Simulation summary

MoO3 [#62], p-type transport
functional: r2SCAN with spin–orbit coupling
absolute Seebeck coefficient S(T = 600 K) at doping level N = 1e+18 cm⁻³: 822 μV/K
absolute Seebeck coefficient S(T = 600 K) at doping level N = 1e+19 cm⁻³: 624 μV/K
absolute Seebeck coefficient S(T = 600 K) at doping level N = 1e+20 cm⁻³: 426 μV/K
absolute Seebeck coefficient S(T = 600 K) at doping level N = 1e+21 cm⁻³: 231 μV/K

CrPSe3S [C2/m]
functional: DFT-HSE06
clamped-ion dielectric permittivity ε(∞): 7.36
index of refraction: 2.71
optical anisotropy Δn: 0.731
electronic zero-frequency reflectivity R(0): 0.213
αel: 22.3 Å³ per formula unit